DFT results

With DFT (PBEsol), we obtain for Ta$_3$Mo$_4$ (space group I4/mmm, tetragonal) a B$_0$ of 257 GPa.

Calculations on the point defect $\mathrm{F_{O}}$ in Rb$_2$HgO$_2$ (space group I4/mmm, tetragonal) (1 of 18 replaced) with vdW-DF-C09 yield a total magnetization of the cell of 1 μB and a maximum local spin moment of 0.462 μB.